DFT results

[RPBE] Si4O5N2 on Si(001), Si dangling bond (backed by three Si, a model of the Pb1 centre) near the interface, 1.0 Å into the Si from interface 2, total charge 0, reaction: Si-H + HF → Si-F + H2 (remark: one path at one site in one model; not checked against measurements): forward barrier = 1.21 eV, reverse barrier = 1.65 eV, reaction energy (final less initial state) = -0.44 eV
[HSE06 hybrid DFT] Si dangling bond (three C back-bonds) near the nitrided SiO2/4H-SiC(0001) and (000-1) interfaces, 0.7 Å into the 4H-SiC from interface 1, the Si face, (0001), of 4H-SiC against nitrided SiO2, total charge 0, reaction: Si• + H2O → Si-OH + H (remark: one path at one site in one model; the bonds that change differ from those named; not checked against measurements): forward barrier = 0.99 eV, reverse barrier = 0.83 eV, reaction energy (final less initial state) = 0.16 eV
[HSE06 hybrid DFT] an O vacancy near the interface of SiO2 on Si0.75Ge0.25(001) strained to Si, 2.0 Å into the amorphous SiO2 from interface 1, total charge 0, reaction: Si-Si + H2O → Si-OH + H-Si (remark: one path at one site in one model; not checked against measurements): forward barrier = 1.08 eV, reverse barrier = 2.19 eV, reaction energy (final less initial state) = -1.11 eV
[LC-ωPBE] Si dangling bond backed by two O and one Si near the SiO2/Si(001) interface (model 2), 0.9 Å into the amorphous SiO2 from interface 1, total charge 0, reaction: Si• + HCl → Si-Cl + H (remark: one path at one site in one model; a route with other bond changes is lower; not checked against measurements): forward barrier = 0.90 eV, reverse barrier = 0.79 eV
[HISS] Ge DB backed by three Ge atoms near the Ge(001)/GeO2 interface, 0.9 Å into the Ge from interface 1, total charge +1, reaction: Ge-H + H on an anion → bare Ge + H2 (remark: one path at one site in one model; a doubtful saddle; no saddle lies above both ends; not checked against measurements): forward barrier = 1.45 eV, reverse barrier = 0.00 eV
[HISS] a regular Si-O bond near the interface of amorphous SiO2 on amorphous InGaZnO4 (model 2), 2.1 Å into the amorphous SiO2 from interface 1, total charge 0, reaction: Si-O + HCl → Si-Cl + H-O (remark: one path at one site in one model; may include a change elsewhere in the stack; not checked against measurements): forward barrier = 1.68 eV, reverse barrier = 0.36 eV, reaction energy (final less initial state) = 1.32 eV
[HSE06 hybrid DFT] normal O site near the interface of an amorphous HfO2 film on amorphous InGaZnO4, 2.7 Å into the amorphous InGaZnO4 from interface 1, total charge +1, reaction: O-H → H on another O, sought towards the channel's middle (remark: one path at one site in one model; may include a change elsewhere in the stack; not checked against measurements): forward barrier = 0.77 eV, reverse barrier = 0.36 eV, reaction energy (final less initial state) = 0.41 eV
[r2SCAN meta-GGA] •N=Si2 center near the Si3N4 interface with polar Al0.25Ga0.75N surfaces, 3.3 Å into the amorphous Si3N4 from interface 1, the metal face, (0001), of Al0.25Ga0.75N against Si3N4, total charge 0, reaction: N-H + H′2 → N-H′ + HH′ (remark: one path at one site in one model; not checked against measurements): forward barrier = 1.83 eV, reverse barrier = 1.83 eV, reaction energy (final less initial state) = 0.00 eV
[r2SCAN meta-GGA] O vacancy near the a-Al2O3/c-In2O3(001) (bixbyite) interface, 0.1 Å into the amorphous Al2O3 from interface 1, total charge +1, reaction: H in the O vacancy → the vacancy + H on a nearby anion (remark: one path at one site in one model; not checked against measurements): forward barrier = 0.96 eV, reverse barrier = 1.15 eV, reaction energy (final less initial state) = -0.19 eV
[HISS] regular Zn-O bond near the a-HfO2/a-In3GaZn2O8 interface, 0.9 Å into the amorphous HfO2 from interface 1, total charge 0, reaction: Zn-O + H2 → Zn-H + H-O (remark: one path at one site in one model; the bonds that change differ from those named; not checked against measurements): forward barrier = 1.25 eV, reverse barrier = 1.21 eV, reaction energy (final less initial state) = 0.04 eV
[HSE06 hybrid DFT] an O vacancy near the interface of amorphous HfO2 on amorphous InGa3Zn2O8, 1.7 Å into the amorphous InGa3Zn2O8 from interface 2, total charge +1, reaction: H in the O vacancy → the vacancy + H on a nearby anion (remark: one path at one site in one model; more than one step, with one saddle converged; not checked against measurements): forward barrier = 1.21 eV, reverse barrier = 1.56 eV
[HISS] an O vacancy near the interface of HfO2/SiO2 on Si(001), 0.4 Å into the amorphous SiO2 from interface 3, the second interface of SiO2 with HfO2, total charge +1, reaction: H in the O vacancy → the vacancy + H on a nearby anion (remark: one path at one site in one model; not checked against measurements): forward barrier = 2.23 eV, reverse barrier = 1.04 eV, reaction energy (final less initial state) = 1.19 eV
[r2SCAN meta-GGA] V_N near the Si3N4/GaN interface on the polar faces of GaN, 1.4 Å into the GaN from interface 1, the Ga face, (0001), of GaN against Si3N4, total charge +2, reaction: H in the N vacancy → the vacancy + H on a nearby anion (remark: one path at one site in one model; not checked against measurements): forward barrier = 2.30 eV, reverse barrier = 1.34 eV, reaction energy (final less initial state) = 0.96 eV
[HSE06 hybrid DFT] regular Al-O bond near the a-Al2O3/a-InGaZnO4 interface, 0.3 Å into the amorphous InGaZnO4 from interface 1, total charge 0, reaction: among the atoms of Al-O + H2, a step that breaks In-O, Zn-O, Zn-O and H-H and forms Zn-O, Zn-H, Zn-O and O-H (remark: one path at one site in one model; a more direct path may be much lower; not checked against measurements): forward barrier = 1.80 eV, reverse barrier = 0.98 eV
[HISS] regular As-As bond near the Al2O3/As-terminated GaAs(001) interface, 1.0 Å into the GaAs from interface 1, the upper As-terminated (001) face of GaAs against Al2O3, total charge 0, reaction: As-As + H2O → As-OH + H-As (remark: one path at one site in one model; an end point may not be fully relaxed; not checked against measurements): forward barrier = 2.04 eV, reverse barrier = 0.69 eV, reaction energy (final less initial state) = 1.35 eV
[r²SCAN+rVV10] near-interface oxygen vacancy in a-HfO2/a-SiO2, 2.0 Å into the amorphous HfO2 from interface 1, total charge 0, reaction: among the atoms of the O vacancy + H2, a step that breaks Hf-H, Hf-O, Hf-H, Hf-O, Hf-O and Hf-H and forms Hf-O, Hf-H, Hf-O, Hf-O, Hf-O, Hf-O, Hf-H, Hf-H and O-Si (remark: one path at one site in one model; a more direct path may be much lower; may include a change elsewhere in the stack; the start was held apart, and is no minimum; a doubtful saddle; no saddle lies above both ends; the start differs between HSE06 and r2SCAN; not checked against measurements): forward barrier = 0.00 eV